## δ′-niobium mononitride, P substitutional on N (P_N), P doping level: 12.5%
GGA-PBE results
lattice parameter a: 3.048 Å
c lattice constant: 5.669 Å
average distance from the dopant site to its 6 nearest neighbors: 2.356 Å
change in average atomic volume: 6.435 %

## In6PSb5 (space group Pm), Si substituting for Sb (site 4 of 5), 1 in 10
GGA-PBEsol results
lattice parameter a: 7.751 Å
lattice constant b: 4.495 Å
c lattice constant: 11.11 Å
average distance from the dopant site to its 4 nearest neighbors: 2.606 Å
change in average atomic volume: -2.211 %